Calculated properties

SiGeO4 (space group Pmma), 2 + 2 superlattice; rigid-ion Morse (force field); atomic volume: 19 Å³ per atom
ordered PbSnSeTe0.5S0.5 (space group P4/mmm, no. 123), (2+2) SL; DFT-PBEsol; calculated band gap: 0.0 eV
SnBiSbTe4, sheet, two layers, turned 180°, Te over a deeper Te; rev-vdW-DF2; lattice constant a: 4.379 Å; average nearest-neighbor distance: 3.096 Å; thickness d from the bottommost to the topmost atom: 25.39 Å; center-to-center interlayer distance: 14.16 Å
ordered CoNiGe0.5Si1.5 (space group Pm, no. 6); DFT-r2SCAN (remark: doubtful: it includes the strain energy of another functional's geometry); formation enthalpy: -0.4 eV/atom
Ti2Mo2CN3 (space group P3m1); DFT (LDA) (remark: doubtful); N(E) within ~0.4 eV of E_F: 0.648 states/eV per atom; largest on-site spin moment: 0.000 Bohr magnetons
ordered LiCl0.5Br0.5 (space group Pmc2_1, no. 26); DFT-PBEsol; formation enthalpy: -1.8 eV/atom
ordered Cd0.5Zn0.5Te0.5Se0.5 (space group R3m, no. 160); SevenNet-l3i5+D3(BJ) (machine-learned potential); formation enthalpy: -0.5 eV/atom
Mo1 S2, atomically thin sheet, bilayer, 0° twist, S atop S; r²SCAN+rVV10; calculated band gap: 1.7 eV
Al1 Ga1 N1 P1 (space group Pm, no. 6), (1+1) SL; MACE-MPA-0 (machine-learned potential); formation enthalpy: -0.5 eV/atom
Mn1 Ni1 O6 Y2 (space group P-6m2, no. 187), (1+1) SL; DFT (LDA); formation enthalpy: -2.7 eV/atom
B1 P1, atomically thin sheet, two stacked monolayers, same orientation, boron over hollow sites; DFT-HSE06 (remark: doubtful); electron affinity (EA): 4.1 eV
Ag1 Au1 Ba2 Bi2 (space group P-3m1, no. 164), (2+2) SL; PET-OMAD-S (machine-learned potential); atomic volume: 32 Å³ per atom